With r²SCAN, we obtain for hexagonal CuOs8Re5 in P-6m2 a formation energy per atom of -0.02 eV/atom.